We ran LAK on Ba6Al4(B6O13)(B6O14)(BO3)2 (space group P-1) (on the r2SCAN structure) and found that its calculated Eg is 5.0 eV.